Calculated properties

A vanadium atom occupying a Nb lattice site in NbWS₂Se₂ (space group P6̄m2, #187) (1 of 4 replaced) was studied in PBE+D3(BJ), where its cell parameter a equals 3.257 Å, its lattice constant c equals 12.39 Å, its mean distance between the dopant and its 6 nearest neighbours equals 2.498 Å and its relative change in volume per atom equals -1.013 %. Within DFT-r2SCAN, K2NiF4-type Rb₂CdCl₄ is found to have a calculated minimum vertical band gap of 4.419 eV. A neutral Sn vacancy (V_Sn) (site 1 of 3) in SiSn (space group P3m1, #156) (Si-rich environment, 24 atoms per supercell) was studied in DFT-PBEsol, where its ΔE_f equals 2.22 eV. InAl2As3 (space group P3m1) was studied in HSE06@PBE, where its calculated minimum vertical band gap equals 1.343 eV. A neutral vanadium vacancy (Vac_V) in MoVSeTe₃ (space group P3m1, #156) (24 atoms/cell) was studied in DFT (LDA), where its D(E) averaged from about 0.4 eV below to about 0.4 eV above E_F equals 0.386 states/eV per atom and its maximum local spin moment equals 0.000 μ_B. Within SevenNet-l3i5 (machine-learned potential), AlInSc₂O₆ (space group R3, #146) is found to have a volume of 11.3 Å3/atom. Within AM05, a (001) film of PtCu2Al2 (about 13 Å thick ({110} on the underlying tetragonal axes), with Co for the outermost Cu) is found to have a D(E) averaged from about 0.2 eV below to about 0.2 eV above E_F of 0.662 states/eV per atom, a spin polarisation in the vicinity of the Fermi level of -48.86 % and a maximum local spin moment of 0.772 μ_B. Within DFT-PBEsol, GaLuO₃ (space group R3c, #161) is found to have a B_0 of 160 GPa. Within DFT-PBEsol, the (100) surface of Mn2Au5 (space group C2/m) (9.0 Å film) is found to have an avg. NN distance r_NN of 2.728 Å, a film thickness t from the outermost nuclear positions of 8.058 Å and a shortest interatomic distance of 2.683 Å. Within PBE+D3(BJ), a neutral Li interstitial in WS2 (space group P63/mmc) (24-atom cell) is found to have a maximum change in position of a host atom of 0.941 Å. Within PET-OMat-S (machine-learned potential), AlIn₃N₄ (space group P4̄3m, #215) is found to have a volume of 14.5 Å3/atom. Within DFT-PBEsol, a (110)-oriented film of FeRh (with a thickness of about 10 Å) is found to have a D(E) averaged from about 0.2 eV below to about 0.2 eV above E_F of 0.927 states/eV per atom, a spin polarisation in the vicinity of the Fermi level of -56.02 % and a maximum local spin moment of 3.191 μ_B.